Simulation summary

crystal & symmetry & system & method & calculated E$_{gap}$ [eV] \\
\hline
L1₂-ordered AgPd$_{3}$ & - & -2.25% equibiaxial strain in (001) & MN12-SX & 0.00 \\
AsGa$_{2}$InN$_{2}$ & P3m1 & +3.6% equibiaxial strain in (10$\bar{1}$0) & hybrid DFT (HSE06) & 0.00 \\
Al$_{2}$CoNi$_{5}$ & I4/mmm & - & optB88-vdW & 0.00 \\
I$_{6}$PtSe$_{2}$ & P$\bar{1}$ & - & optB86b-vdW & 0.33 \\